First-principles data

[r2SCAN+rVV10] isolated slab with 8 metal-atom layers built from bulk ferroelectric Pca21 HfO₂ in the (101) orientation, polar axis c, at +1.5% biaxial strain, bare (remark: not checked against measurements; it may have no barrier to the lower form; only metastable): eff. coordination no., cation layer 7 from the positive-polarization side = 6.0, eff. coordination no., cation layer 8 from the positive-polarization side = 4.7
[r2SCAN+rVV10] unsupported (011) nanosheet comprising 8 cationic layers of m-Hf₀.₅Zr₀.₅O₂ (P21/c), Hf and Zr in alternate planes, at -1.5% biaxial strain, bare (remark: not checked against measurements): CN_eff (cation layer 7 from the higher-E_vac side) = 6.1, CN_eff (cation layer 8 from the higher-E_vac side) = 5.1